methyl-terminated amorphous SiO₂ with residual OH (2.8 Si-CH₃ and 1.4 OH per nm²), a model of SiOCH, reaction O-H* + MoCl5 → O-MoCl4* + HCl at a full inhibitor layer of (dimethylamino)trimethylsilane (bound by SiMe3(NMe2) + H* → SiC3H9* + C2H7N; 0.7 per nm²), 1.45 nm² cell by r2SCAN+rVV10 (remark: one patch of a glass that a learned potential made; the slab may have a lower form) → Bader charge on the reacting O atom in the transition state -1.35 e, Bader charge on the reacting H atom in the transition state 0.51 e, Bader charge on the reacting Mo atom in the transition state 2.18 e, Bader charge on the reacting Cl atom in the transition state -0.47 e
pristine RuAl(110), intact adsorbed CF2, coverage 1.00 per nm² by r2SCAN on r2SCAN+rVV10 geometries (remark: at best metastable, as a reacted form is lower) → Φ (with adsorbate) 5.10 eV
atomic O adsorbed on hydroxylated tetragonal SrTiO3(001), SrO-ended, with 3.3 OH that bridge two Sr and 3.3 lattice OH per nm², coverage 0.83 per nm² by r2SCAN+rVV10 (remark: the real surface's reconstruction is left out; the surface is metastable, as it has a lower form; a bond of the surface opens) → distortion energy of the surface on adsorption 0.77 eV, interaction energy of the strained adsorbate and surface in the distortion/interaction analysis -3.39 eV, dispersion component of the adsorption energy from the nonlocal correlation functional -0.08 eV, ΔZPE_ads 0.07 eV, maximum adsorbate vibrational wavenumber (harmonic approximation) 900 cm^-1
interstitial Ru in amorphous La₂Si₂O₇, charge +4, mean over cells' lowest sites by r2SCAN meta-GGA (remark: this method missed its lab check; a learned potential made the glass) → minimum interatomic distance to Ru 1.81 angstrom
MoBr₄ adsorbed on Br-precovered Mo(110) with 5.3 Br atoms per nm², 1.12 nm² cell by rev-vdW-DF2 (remark: this method missed its lab check on clean surfaces; it may split as it lands; an adsorbed state may be short-lived) → change in adsorbate binding energy from the clean surface (positive = weakened, negative = strengthened) 2.84 eV
gaseous Cu(dmap)2⁻, singlet, rearranged, anion of: bis(1-dimethylamino-2-propoxo)copper by ωB97X-D3(BJ) → shortest d(Cu–O) 1.850 angstrom, shortest d(Cu–N) 3.054 angstrom
MoF₂Cl₂⁻ + F dissociation channel of electron attachment to an isolated MoF₃Cl₂ molecule by ωB97M-V//ωB97X-D3(BJ) (remark: not checked against measurements) → thermochemical onset at 0 K 0.90 eV
polar orthorhombic (Pca21) HfO2 with La on 3.12% of the cation sites, Al on 3.12% of the cation sites and compensating vacancies on 1.56% of the O sites, stress-free, one quasi-random Hf30LaAlO63 cell, uniform polarization reversal with the polar and spacer layers swapping roles by r2SCAN+rVV10 (remark: another path to the same state is lower) → saddle-point volume per cation site 35.27 Å3, theoretical band gap Eg (at the transition state) 4.00 eV
SiO₂ (amorphous, Si:OH = 6:1, model formula Si₃₆O₇₅H₆), one Ar atom by r2SCAN on r2SCAN+rVV10 geometries (remark: not checked against measurements; the glass is a bond-switching model) → energy of solution at the energetically preferred site (w.r.t. the free gas, negative means bound, median of 5 model cells) -0.07 eV
InGaZnO₄ (R3m) containing 3.1×10²¹ cm⁻³ of Si_In defects (25% of In sites), crystal with Ga and Zn in separate layers, periodic array of neutral dopants, at the undoped r2SCAN lattice, no spin-orbit coupling by TASK on r2SCAN geometries (remark: not checked against measurements) → doping-induced valence band edge shift (aligned at the host cores) 0.081 eV, remaining spectral weight at the top of the valence band 93 %, percentage contribution of silicon to the valence band maximum (VBM) 0.0 %, change in CBM energy due to doping, with the host atom cores as reference -0.289 eV, retained spectral weight at the conduction band minimum (CBM) 94 %, Si share of the CB edge 3.4 %
(0001) surface of β-Si₃N₄ with 6.0 OH and 6.0 NH groups per square nanometre, reaction O-H* + Hf(NMe2)4 → O-Hf(NMe2)3* + HNMe2 (Hf(NMe2)4 = tetrakis(dimethylamido)hafnium), 1.50 nm² cell, gas at 10 Pa by transition-state theory on ωB97M-V//r2SCAN+rVV10 (remark: r2SCAN+rVV10 missed its lab check on sticking probabilities; a lower path may exist; the slab has a lower form) → log10 of the net rate per site in s⁻¹ at 150 °C, for this reaction in the absence of competing ones 4.1, log10 of the net rate per site in s⁻¹ at 250 °C, for this reaction in the absence of competing ones 4.1, log10 of the net rate per site in s⁻¹ at 350 °C, for this reaction in the absence of competing ones 3.7, log10 of the net rate per site in s⁻¹ at 450 °C, for this reaction in the absence of competing ones 3.0
F⁺ elimination from NbF₄Cl⁺ in vacuum to yield NbF₃Cl by ωB97M-V//ωB97X-D3(BJ) (remark: not checked against measurements) → dissociation energy at 0 K 11.24 eV
CaAl₄ in I4/mmm, Caᵢ by r2SCAN + dilute-defect thermodynamics (remark: not checked against measurements) → low-T effective defect formation energy, E_f^eff, for the on-stoichiometry crystal 3.85 eV
gas-phase dissociative electron attachment e⁻ + TaF5(OMe2) → TaF4(OMe2) + F⁻ by r2SCAN-D4//ωB97X-D3(BJ) (remark: not checked against measurements) → thermochemical onset at 0 K 3.13 eV
dissociation of an isolated SiHFBr molecule into SiFBr and H⁻ upon capture of a free electron by ωB97M-V//ωB97X-D3(BJ) (remark: not checked against measurements) → thermochemical onset at 0 K 0.97 eV
zinc-blende CdTe, Hᵢ, charge +1, C3v symmetry, local vibrational mode: the highest of 2, mainly a stretch of Te-H by r2SCAN meta-GGA → ν_harm 2008 cm^-1, ω_harm (64-site cell, 1 k-point) 2018 cm^-1, harmonic frequency with the defect's H replaced by D 1425 cm^-1
Mn monomer on Ni(111) by RPBE → distance to the closest Ni atom at the transition state for the easiest surface hop 2.35 angstrom, transition-state height above the clean surface's topmost atom, for the lowest-barrier hop 1.91 angstrom, Bader charge at the saddle point of the lowest-barrier hop 0.52 e, magnitude of the Hirshfeld atomic spin population N↑ − N↓ of the adatom at the easiest hop's saddle point 4.40 μB
cation-codoped polar orthorhombic HfO₂ containing Lu (3.12% of cation sites) and Ta (3.12% of cation sites), stress-free, one quasi-random Hf30LuTaO64 cell by r2SCAN meta-GGA → direction-averaged clamped-strain static permittivity 21.9, static dielectric tensor component ε11 at fixed strain, with 1 along the long axis a 19.4, ε22(0), electronic plus ionic, at fixed strain 24.0, static relative permittivity εr along the polar c-axis at constant strain 22.2
amorphous HfO2 with 6.7 OH per nm², reaction SiMe3(OMe) → SiMe3* + OMe* (with further changes of bonds; SiMe3(OMe) = methoxytrimethylsilane), 1.19 nm² cell by rev-vdW-DF2//r2SCAN+rVV10 (remark: r2SCAN+rVV10 missed its lab check on barriers; a lower path may exist; one patch of a glass that a learned potential made) → activation barrier relative to the adsorbed state 1.30 eV, apparent barrier (transition state vs. separated reactants) 0.25 eV
4H-SiC, Ru(C), on the 2a site with 4 Si neighbours at a mean 1.89 Å by DD-RSH-CAM (remark: a charge may not be stable) → lowest stable charge state -2 e
the Σ99 (771)[1-10] symmetric tilt grain boundary in fcc Cu by r2SCAN meta-GGA (remark: not checked against measurements) → work of separation W_sep to relaxed, clean crystal surfaces 2.98 J/m^2, ideal brittle fracture energy of the perfect lattice on the GB planes 3.68 J/m^2
anatase TiO₂, Hᵢ-N(O) associate, charge +1, spin 1/2, about Cs symmetry, nucleus: O with 3 Ti at 1.94 to 1.96 Å, 2.9 Å from the atom with the most spin, mean of 2 alike by r2SCAN on HSE06 geometries (remark: this charge is never the stable one) → ¹⁷O NQCC -1.08 MHz, net spin within the atom's Voronoi cell 0.031 electrons
gas-phase reaction SiH2Br2 → SiHBr + HBr by RPBE//PBE0-D3(BJ) (remark: not checked against measurements) → ΔrH(298 K) 239.7 kJ mol⁻¹
Gd,Ge-codoped m-HfO₂ (P21/c), 12.5% Gd and 6.25% Ge per cation site, compensating V_O on 3.12% of O sites, stress-free, one quasi-random Hf26Gd4Ge2O62 cell by DFT-LDA (remark: a more distorted form of the stress-free monoclinic phase is lower) → direction-averaged clamped-strain static permittivity 17.1, smallest eigenvalue of the static εr tensor at zero strain change 15.0, ε2^S (static, ε1^S ≤ ε2^S ≤ ε3^S, principal values) 17.4, highest principal component of the static clamped-strain permittivity 18.9
Ti(NH3)Br2 adsorbed on N/Ti-terminated TiN(100) by r2SCAN+rVV10//rev-vdW-DF2 (remark: the same calculation in rev-vdW-DF2 missed its lab check) → energy of formation from Ti(s), HBr(g), NH₃(g) and H₂(g) -5.20 eV
pristine α-Al₂O₃(0001), N atom (in C2H6N; bonded to 2 C, and to Al of the surface) of reacted SiMe2(NMe2)2 (split into C4H12NSi (on Al and O) and C2H6N (on Al)), coverage 0.73 per nm² by r2SCAN ΔSCF on r2SCAN+rVV10 geometries (remark: not checked against measurements; other products may be lower) → nitrogen 1s core-level shift (CLS) vs. the N atom with 2 C and one Si as nearest neighbours in the free SiMe2(NMe2)2 molecule -1.65 eV, initial-state shift ΔE_init(N 1s) relative to N bonded to 2 C and Si in a free SiMe2(NMe2)2 molecule -0.80 eV, ΔE_final(N 1s) (screening part of the BE shift, vs N bonded to 2 C and Si in gas-phase SiMe2(NMe2)2) -0.85 eV
Cl⁺ fragment ion production via e⁻ + SiCl₂(OH₂) → SiCl(OH₂) + Cl⁺ + 2e⁻ in the gas phase by ωB97M-V//ωB97X-D3(BJ) (remark: not checked against measurements) → thermochemical onset at 0 K 17.56 eV
Ni(EtCp)2 adsorbed on Ni/Si-terminated NiSi(111) by detailed balance with unit sticking on rev-vdW-DF2 (remark: this method missed its lab check on binding energies) → log10 k_des (s⁻¹) at 200 °C -1.7, log10 k_des (s⁻¹) at 300 °C 2.1, log10 k_des (s⁻¹) at 400 °C 4.8
dissociation of an isolated SiCl₂(NH₂) molecule into SiCl(NH₂) and Cl⁻ upon capture of a free electron by ωB97M-V//ωB97X-D3(BJ) (remark: not checked against measurements) → thermochemical onset at 0 K -1.00 eV
gaseous Ta(NMe2)2, name: bis(dimethylamido)tantalum by ωB97M-V//ωB97X-D3(BJ) (remark: a ground state's spin is unsure; spin-contaminated) → energy change of the cation on relaxation from the neutral geometry -0.22 eV
HF-induced Si–Si bond scission in the silicon model cluster Si(SiH₃)₂(OH)–SiH₃ in the aqueous phase, 2 further explicit waters, etchant at 1 mol/L, associative path by r2SCAN-D4/SMD//B3LYP-D4 (remark: this method missed its lab check) → Δ‡G at 25 °C (greatest increase from the reactants or any preceding local minimum) 102.8 kJ mol⁻¹, log10 k (Eyring, per bond, k in s⁻¹, 25 °C, 1 M etchant) -5.2
anatase polymorph of TiO₂ with 2 Al and 2 Ta incorporated substitutionally at Ti sites for every 8 formula units, lowest arrangement found, stress-free, space group C222 by r2SCAN+rVV10 (remark: not checked against measurements) → max. O displacement from ideal site 0.05 angstrom